Calculated properties

Sc4Ga3Ge (space group Pmm2) by r²SCAN → shortest Ga–Ga distance 2.53 Å, minimum gallium–germanium bond distance d_min 2.55 Å, minimum scandium–germanium bond distance d_min 2.82 Å, minimum scandium–gallium bond distance d_min 2.83 Å
CrZr6I12 (space group R-3) by r2SCAN+rVV10 → minimum chromium–zirconium bond distance d_min 2.46 Å, minimum zirconium–iodine bond distance d_min 2.91 Å
LiPdF5 (space group C2/c) by r²SCAN → minimum lithium–fluorine bond distance d_min 1.84 Å, minimum palladium–fluorine bond distance d_min 1.90 Å
PbLa3I3 (space group I4132) by r2SCAN+rVV10 → minimum lead–lanthanum bond distance d_min 3.15 Å, minimum lanthanum–iodine bond distance d_min 3.33 Å
FrCu2IBr2 (space group P21/m) by r2SCAN+rVV10 → minimum copper–bromine bond distance d_min 2.44 Å, minimum copper–iodine bond distance d_min 2.62 Å, minimum francium–bromine bond distance d_min 3.69 Å
Ni3Si (space group Fm-3m) by r²SCAN → shortest Ni–Ni distance 2.39 Å, minimum nickel–silicon bond distance d_min 2.39 Å
K2CuNiF6 (space group P4/mmm) by r2SCAN+U → minimum copper–fluorine bond distance d_min 1.99 Å, minimum nickel–fluorine bond distance d_min 2.00 Å, minimum potassium–fluorine bond distance d_min 2.82 Å
MnAl2 (space group I41/amd) by r²SCAN → shortest Al–Al distance 2.63 Å, minimum manganese–aluminum bond distance d_min 2.67 Å
Rb2VO(P2O7) (space group Pnma) by r2SCAN+U → minimum phosphorus–oxygen bond distance d_min 1.49 Å, minimum vanadium–oxygen bond distance d_min 1.59 Å, minimum rubidium–oxygen bond distance d_min 2.86 Å
HfMnRh2 (space group Fm-3m) by r²SCAN → minimum hafnium–rhodium bond distance d_min 2.73 Å, minimum manganese–rhodium bond distance d_min 2.73 Å
Mn2BrCl4 (space group Fdd2) by r2SCAN+U+rVV10 → minimum manganese–chlorine bond distance d_min 2.34 Å, minimum manganese–bromine bond distance d_min 2.52 Å
Mg2RhPt (space group P4/mmm) by r²SCAN → minimum magnesium–rhodium bond distance d_min 2.67 Å, minimum magnesium–platinum bond distance d_min 2.72 Å
HfNiP2 (space group P4/nmm) by r²SCAN → minimum nickel–phosphorus bond distance d_min 2.27 Å, shortest P–P distance 2.53 Å, minimum hafnium–phosphorus bond distance d_min 2.71 Å
NaGdHgPb (space group F-43m) by r²SCAN → minimum gadolinium–mercury bond distance d_min 3.25 Å, minimum sodium–mercury bond distance d_min 3.25 Å, minimum sodium–lead bond distance d_min 3.25 Å
Ba4Au2AsP (space group P2/m) by r2SCAN+rVV10 → minimum barium–phosphorus bond distance d_min 3.19 Å, minimum barium–arsenic bond distance d_min 3.23 Å, minimum barium–gold bond distance d_min 3.40 Å
BaLaCuTeS2 (space group Cmcm) by r2SCAN+rVV10 → minimum copper–sulfur bond distance d_min 2.33 Å, minimum copper–tellurium bond distance d_min 2.66 Å, minimum lanthanum–sulfur bond distance d_min 2.89 Å, minimum barium–sulfur bond distance d_min 3.19 Å
TiCoZn (space group P4mm) by r²SCAN → minimum titanium–cobalt bond distance d_min 2.49 Å, minimum cobalt–zinc bond distance d_min 2.54 Å, shortest Zn–Zn distance 2.62 Å
Rb4HgBr6 (space group R-3c) by r2SCAN+rVV10 → minimum mercury–bromine bond distance d_min 2.85 Å, minimum rubidium–bromine bond distance d_min 3.35 Å
SrIn4Ga2 (space group Cmmm) by r²SCAN → shortest Ga–Ga distance 2.50 Å, minimum indium–gallium bond distance d_min 2.86 Å, minimum strontium–gallium bond distance d_min 3.56 Å
MoRu3 (space group P63/mmc) by r²SCAN → minimum molybdenum–ruthenium bond distance d_min 2.68 Å
ScCu4In (space group F-43m) by r²SCAN → shortest Cu–Cu distance 2.48 Å, minimum copper–indium bond distance d_min 2.91 Å, minimum scandium–copper bond distance d_min 2.91 Å
C15 ScCo2 by r²SCAN → shortest Co–Co distance 2.44 Å, minimum scandium–cobalt bond distance d_min 2.86 Å
K2NdPmS4 (space group P2/m) by r2SCAN+rVV10 → minimum promethium–sulfur bond distance d_min 2.84 Å, minimum neodymium–sulfur bond distance d_min 2.85 Å, minimum potassium–sulfur bond distance d_min 3.19 Å
CrRhPt2 (space group P4/mmm) by r²SCAN → minimum chromium–rhodium bond distance d_min 2.72 Å, shortest Pt–Pt distance 2.72 Å
RaCaAs2 (space group P-6m2) by r2SCAN+rVV10 → shortest As–As distance 2.51 Å, minimum calcium–arsenic bond distance d_min 3.04 Å, minimum radium–arsenic bond distance d_min 3.43 Å
Ho3ReB7 (space group Cmcm) by r²SCAN → shortest B–B distance 1.76 Å, minimum rhenium–boron bond distance d_min 2.33 Å, minimum holmium–boron bond distance d_min 2.63 Å
Li2SbSe3 (space group C2/m) by r²SCAN → minimum lithium–selenium bond distance d_min 2.63 Å, minimum antimony–selenium bond distance d_min 2.76 Å
Zr3Fe8Al (space group P3m1) by r²SCAN → shortest Fe–Fe distance 2.45 Å, minimum zirconium–iron bond distance d_min 2.83 Å, minimum iron–aluminum bond distance d_min 2.84 Å
Mg2Pd9Ag (space group P4/mmm) by r²SCAN → minimum magnesium–palladium bond distance d_min 2.77 Å, shortest Pd–Pd distance 2.77 Å, minimum palladium–silver bond distance d_min 2.79 Å
MoP (space group Pnma) by r²SCAN → minimum molybdenum–phosphorus bond distance d_min 2.46 Å
Ba5Mg2Zn (space group Pbam) by r²SCAN → minimum barium–zinc bond distance d_min 3.36 Å, minimum barium–magnesium bond distance d_min 3.74 Å
Sc2ZrPdO (space group P4/mmm) by r²SCAN → minimum scandium–oxygen bond distance d_min 2.16 Å, minimum zirconium–oxygen bond distance d_min 2.22 Å, minimum zirconium–palladium bond distance d_min 3.05 Å